binary-encounter-Bethe (BEB) theory on Hartree-Fock orbitals with an ωB97M-V threshold gives gaseous Ti(SiH3)(NMe2)3 (name: tris(dimethylamido)(silyl)titanium) (remark: not checked against measurements) a maximum total ionisation cross section by electron impact of 30.8 Å² and an E(σ_max) for electron-impact ionization of 74 eV.
r2SCAN + transition-state theory with a kT/h prefactor predicts that model-3 Si dangling bond (back-bonds: 2 Si, 1 O) near SiO2 on Si(001) (0.7 Å into the Si from interface 2, total charge 0, reaction: Si-H + H′2 → Si-H′ + HH′) (remark: one path at one site in one model; the products have a lower arrangement; the same calculation in HSE06 missed its lab check) has a base-10 logarithm of the reverse rate constant (s⁻¹) including zero-point energy at 125 °C of -3.4 and a base-10 logarithm of the reverse rate constant (s⁻¹) including zero-point energy at 400 °C of 3.5.
r2SCAN + Kubo-Greenwood on PBEsol geometries gives amorphous Ru36Ta54N10 (melt-quenched, atoms at rest) (remark: this method missed its lab check on glasses; a learned potential made the glass) a ρ_0 of 169 μΩ·cm.
PBEsol on rescaled r2SCAN geometries predicts that a pair of N atoms occupying interstitial sites in Co (space group Fm-3m) (108-site supercell, N–N distance 2.61 Å, 2 shared host neighbors, each N coordinated by 6 Co) (remark: not checked against measurements) has an E_b (positive if bound) of -0.275 eV.
DD-PBE0 on HSE06 geometries gives a substitutional Sc impurity at the Al site complexed with a missing Al atom in wurtzite AlN (space group P6_3mc) (charge 0, spin 3/2, about Cs symmetry, nucleus: Al with 4 N at 1.87 to 1.89 Å, 1.87 Å from the atom with the most spin, mean of 2 alike, the higher in isotropic coupling's size of 2 such) (remark: the sign means little, as η is near 1) a ²⁷Al quadrupolar coupling constant of 2.67 MHz.
r2SCAN predicts that SiO2 (space group P41212) (α-cristobalite structure, in tension along [110], other stresses relaxed) (remark: the structure may change to another form before the highest stress; past the first instability in r2SCAN; on a coarse k-mesh that may miss the band edges) has an energy gap E_g at the strain of maximum r2SCAN stress of 0.16 eV.
harmonic transition-state theory on optB88-vdW//rev-vdW-DF2 gives the decomposition of CH3OH* into CH2OH* and H* over Si/Ti-terminated TiSi2(131) in the C54 phase (lattice constants ordered a < b < c) (remark: the same calculation in rev-vdW-DF2 missed its lab check on barriers; the barrier may be too low, as DFT didn't follow the whole path) a log10(k_f/s⁻¹) at 200 °C of 1.5, a log10(k_f/s⁻¹) at 300 °C of 3.2, a log10(k_f/s⁻¹) at 400 °C of 4.5, a base-10 logarithm of the per-site reverse rate constant in s⁻¹ at 300 °C and unit coverages of 6.4 and a log10 of the reactive sticking coefficient at 300 °C of -1.4.
binary-encounter-Bethe (BEB) theory on G0W0 levels//ωB97X-D3(BJ) predicts that gaseous Pt(PF3) (name: (trifluorophosphine)platinum) (remark: not checked against measurements) has a maximum total ionisation cross section by electron impact of 13.7 Å² and an E(σ_max) for electron-impact ionization of 86 eV.
PBEsol predicts that grain boundary diffusion of S along the Σ5 (310)[001] symmetric tilt grain boundary in fcc Rh (remark: the same calculation in r2SCAN missed its lab check) has a substitutional sulfur energy relative to the most stable sulfur state there of 0.45 eV, a ΔE(S_Rh–V_Rh) vs. the lowest-energy S configuration there of 1.16 eV and a relative energy of the S interstitial or interstitialcy, referenced to the most stable S state there of 0.00 eV.
PBEsol on HSE06 geometries predicts that interstitial Ru in α-Al2O3 (space group R-3c) (charge +1, spin 1/2, about Ci symmetry, nucleus: Ru with 6 O at 2.08 to 2.23 Å and 2 Al at 2.23 to 2.24 Å, part of the defect and with the most spin) (remark: not checked against measurements; the sign means little, as η is near 1) has a ¹⁰¹Ru nuclear quadrupole coupling constant e²qQ/h of -126 MHz.
G0W0@ωB97X-D3(BJ)//ωB97X-D3(BJ) predicts that gaseous MnH(CO)5 (name: pentacarbonylhydridomanganese) (remark: not checked against measurements) has a binding energy of occupied level 1 counted down from the HOMO, degenerate levels counted once of 8.7 eV, a binding energy of occupied level 2 counted down from the HOMO, degenerate levels counted once of 9.1 eV, a binding energy of occupied level 3 counted down from the HOMO, degenerate levels counted once of 10.6 eV, a binding energy of occupied level 4 counted down from the HOMO, degenerate levels counted once of 14.5 eV, a binding energy of occupied level 5 counted down from the HOMO, degenerate levels counted once of 14.9 eV and a binding energy of occupied level 6 counted down from the HOMO, degenerate levels counted once of 15.0 eV.
rev-vdW-DF2 predicts that (Te_S–V_S) pair, both in one S plane, in free-standing trigonal-prismatic (2H) monolayer MoS2 (remark: such values missed their lab check) has a (0/-1) defect level above the top of the valence band of 1.58 eV, a (0/-1) defect level below the bottom of the conduction band of 0.15 eV and a (0/-1) charge transition level relative to the vacuum level of -4.58 eV.
HSE06 predicts that diffusion of interstitial Zr in cubic Sc2O3 (path: the lowest for long-range travel, charge +4) (remark: not checked against measurements) has an E_m of 2.71 eV, a migration volume (positive if pressure raises the barrier) of 8.5 Å^3, a strain derivative of the migration barrier for biaxial strain in the (001) plane (tensile positive), minimum over orientations of -200 meV/%, a biaxial strain sensitivity of the activation energy for migration, (001) plane, tension positive, signed maximum over orientations of -56 meV/%, a min. dE_m/dε over orientations (uniaxial stress ∥ [110], tensile ε > 0) of -85 meV/% and a maximum strain derivative of the migration barrier over orientations, uniaxial stress along [110] (tensile strain positive) of 8 meV/%.
HSE06 on r2SCAN+rVV10 geometries gives tetragonal (P42/nmc) Hf0.5Zr0.5O2 with uncompensated vacancies on 3.12% of the O sites (clamped to the polar phase's (111) plane at +2% biaxial strain, in its own lowest orientation, one quasi-random Hf16Zr16O62 cell) (remark: not checked against measurements; the tetragonal cell is distorted, and is tetragonal only on average) a highest occupied energy level vs. that of the ferroelectric Pca2_1 film, aligned on the anions of 0.39 eV and a lowest unoccupied level relative to that of the polar Pca21 film, aligned at the anions of 0.05 eV.
CCSD(T)//ωB97X-D3(BJ) gives the gas-phase dissociative ionization e⁻ + Mo(NtBu)Cl → Mo(NtBu) + Cl⁺ + 2 e⁻ (remark: not checked against measurements; some of this molecule's thresholds have a large triples correction; a ground state's spin is unsure; spin-contaminated) a 0 K thermochemical threshold energy of 17.85 eV.
binary-encounter-Bethe (BEB) theory on G0W0 levels//ωB97X-D3(BJ) predicts that gaseous Si(OMe)3(acac) (name: (acetylacetonato)trimethoxysilane) (remark: not checked against measurements) has an electron-impact ionisation rate coefficient for Maxwellian electrons at kT = 2 eV of 6.5e-16 m³/s, an electron-impact ionisation rate coefficient for Maxwellian electrons at kT = 3 eV of 5.6e-15 m³/s, an electron-impact ionisation rate coefficient for Maxwellian electrons at kT = 5 eV of 3.8e-14 m³/s and an electron-impact ionisation rate coefficient for Maxwellian electrons at kT = 10 eV of 2.1e-13 m³/s.
PBEsol gives N at the Σ7 (111) twist grain boundary in fcc Cu (0.86 solute atoms per nm²) (remark: the same calculation in r2SCAN missed its lab check) an energy change on moving the solute from its most stable bulk Cu site to the most stable segregation site (negative if bound) of -0.67 eV.
r2SCAN gives an O atom (bonded to 2 In and 2 Zn; 3.54 Å from the defect) at an O vacancy (charge +2; the missing O was bonded to 1 In, 1 Ga and 1 Zn; nearest metals In at 2.3 Å, Zn at 2.7 Å, Zn at 2.7 Å, Ga at 3.2 Å and Ga at 3.4 Å) in amorphous In-Ga-Zn-O (In:Ga:Zn = 4:2:3) (remark: such values missed their lab check; a learned potential made the glass; includes a lasting rearrangement of the glass) a ¹⁷O C_Q of -3.49 MHz and an electric field gradient asymmetry parameter of 0.16.
rev-vdW-DF2 predicts that SiH3N(CH3)2(ads) → N(CH3)2(ads) + SiH3(ads) on the Si-terminated (111) surface of CoSi2 at a PF3 precoverage of 1.8 nm⁻² (1.12 nm² of surface per periodic cell) (remark: a lower path may have been missed) has a breaking N-Si bond distance at the TS of 1.98 Å, a TS imaginary mode frequency with a frozen slab (absolute value) of 169 1/cm, a transition-state net Bader charge of the adsorbate of -0.20 e and a ΔE_ZPE‡ for the forward reaction of -0.03 eV.
HSE06 on r2SCAN geometries gives B on Al's site at the Al core of the 30° Shockley partial in AlAs (space group F-43m) (Burgers vector 1/6⟨112⟩, line along ⟨110⟩, glide plane (111), core structure: glide set, with its core atoms paired along the line, one defect per 16.1 Å of line) (remark: the same calculation in r2SCAN missed its lab check in Si) a defect–dislocation binding energy at E_F = E_V + 0.86 eV, positive for attraction of 0.69 eV and a defect–dislocation binding energy at E_F = E_V + 1.83 eV, positive for attraction of 0.69 eV.
r2SCAN predicts that RhAl (space group Pm-3m) ([100] tensile deformation with full transverse and shear relaxation) (remark: past the first instability in r2SCAN) has a transverse strain along [010] at 27.5% tensile strain of -7.5 %, a transverse strain along [010] at 30% tensile strain of -8.0 %, a transverse strain along [010] at 32.5% tensile strain of -8.5 %, a transverse strain along [010] at 35% tensile strain of -8.8 %, a transverse strain along [010] at 37.5% tensile strain of -9.2 % and a transverse strain along [010] at 40% tensile strain of -9.5 %.
optB86b-vdW on r2SCAN geometries predicts that vacancy-mediated Ag diffusion in ZrC (space group Fm-3m) (on the C sublattice, in a pair with one C vacancy) (remark: not checked against measurements; activation energies built on it missed their lab check) has a 3D migration barrier of 3.36 eV and a peak energy of the highest impurity–vacancy exchange step, measured from the most strongly bound impurity–vacancy pair of 2.12 eV.
PBE0-D3(BJ)//ωB97X-D3(BJ) predicts that the reaction of TaBr3I2 with HI to form TaBr2I3 and HBr in the gas phase (remark: the same calculation in ωB97M-V missed its lab check on activation energies; the saddle lies below the separated products) has a singlet TS enthalpy relative to isolated reactants (T = 298 K) of 8.0 kJ mol⁻¹.
ωB97X-D3(BJ) predicts that an intermediate species in the vapor-phase ligand exchange of HfHI3 with BH3 producing HfH2I2 and BH2I (singlet state, old and new bonds both present) has a scissile Hf–I bond distance of 2.83 Å, a bond order (Mayer) of the Hf–I bond broken on going from reactants to products of 0.66, a scissile B–H bond distance of 1.24 Å, a bond order (Mayer) of the B–H bond broken on going from reactants to products of 0.72, a separation of the hafnium and hydrogen atoms between which the reaction forms a bond of 2.15 Å and a Mayer bond order of the Hf–H bond formed in the reaction of 0.24.
HISS gives a substitutional Ni impurity at the La site in hexagonal La2O3 (space group P-3m1) (net spin moment: 3 μB for charge 0, 2 μB for charge -1) (remark: this method missed its lab check) a (0/-1) defect level above the top of the valence band of 1.87 eV and a (0/-1) defect level below the bottom of the conduction band of 4.02 eV.
optB88-vdW on rev-vdW-DF2 geometries gives an ordered monolayer of the phosphonic acid C7H9O3P (R-PO(OH)2 → RPO3H* + ½ H2, R = benzyl) on clean Ir(111) (remark: this kind of calculation missed its lab check) a grafting density giving the lowest per-molecule energy (of 3.93, 4.49 and 5.24) of 3.93 molecules/nm².
ωB97M-V//ωB97X-D3(BJ) predicts that the gas-phase dissociative electron attachment e⁻ + CrO2(NEtMe)2 → CrO2(NEtMe)⁻ + NEtMe (remark: not checked against measurements; the double hybrid and the other functionals disagree) has a 0 K thermochemical threshold energy of -0.08 eV.
one-shot HSE06 on r2SCAN+rVV10 orbitals and geometries predicts that a free-standing α-PbO2-type (Pbcn) TiO2(100) slab with 6 cation layers (planes indexed using lattice constants 4.5, 5.5, 4.9 Å, after adsorption of 1 H2O on each face of the 27 Å² cell) (remark: not checked against measurements; sensitive to the arrangement of H; the k-mesh can miss a band edge) has a mean IE of the two faces of 8.09 eV.
harmonic transition-state theory on r2SCAN+rVV10//rev-vdW-DF2 predicts that the reaction Ru(dmbd)(CO)3* → Ru(CH3C(CH2)C(CH2)CH2)(CO)3* + H* on Al-terminated RuAl(100) precovered with 22.3 Ru per nm² (1.61 nm² cell, dmbd: 2,3-dimethylbutadiene) (remark: the same calculation in rev-vdW-DF2 missed its lab check on clean surfaces' barriers; may include the slab's own magnetism; an adsorbed state may be short-lived; it may split as it lands; the search may have missed a lower arrangement of the layer; may be too fast, as any rise to the separated fragments isn't counted) has a log10(k_f/s⁻¹) at 200 °C of 10.9, a log10(k_f/s⁻¹) at 300 °C of 11.3 and a log10(k_f/s⁻¹) at 400 °C of 11.6.
transition-state theory on rev-vdW-DF2//r2SCAN+rVV10 predicts that the reaction Ge-H* + BCl3 → Ge-Cl* + BHCl2 (ligand's swap with surface hydrogen) on H-terminated Ge(100)-(2×1) with one H per dimer atom (cell cross-section 1.28 nm² parallel to the surface) (remark: not checked against measurements) has a log10[k(300 °C)/s⁻¹], starting from the adsorbed state of 9.1 and a log10[k(400 °C)/s⁻¹], starting from the adsorbed state of 9.6.
B2GP-PLYP-D3(BJ)//ωB97X-D3(BJ) gives the gas-phase dissociative ionization e⁻ + Hf(NHtBu)(OMe)3 → Hf(NHtBu)(OMe)2 + OCH3⁺ (rearranged) + 2 e⁻ (remark: not checked against measurements) a 0 K thermochemical threshold energy of 12.39 eV.
transition-state theory with Eckart tunneling on ωB97M-V//ωB97X-D3(BJ) gives the gas-phase reaction Hf(MeCp)2(CH3)2 + Si(NH2)4 → Hf(MeCp)(CH3)2(NH2) + Si(NH2)3(cyclo[C(CH3)CHCHCHCH]) (second reactant: a molecular model of an amino group; surface modeled: silicon nitride) (remark: not checked against measurements; another of the model's groups binds in the highest saddle, which may lie too low) a log10 of the fraction of collisions leading to reaction at 100 °C (high-pressure limit) of -31.5, a log10 of the fraction of collisions leading to reaction at 200 °C (high-pressure limit) of -26.3, a log10 of the fraction of collisions leading to reaction at 300 °C (high-pressure limit) of -23.0 and a log10 of the fraction of collisions leading to reaction at 400 °C (high-pressure limit) of -20.6.